DFT results

Q: What does r2SCAN give for SrSc7In8Te16 in C2/m?
A: The formation energy from the elements is -1.01 eV/atom.

Q: What does r2SCAN give for Ca(O$_2$)$_2$ in I4/mmm, No. 139?
A: The site magnetic moment (max.) is 0.34 μ_B, the J$_s$ is 0.36 T, the abs(P(E$_F$)) is 100 % and the E(lowest non-FM order) − E(FM) is 5 meV per magnetic atom.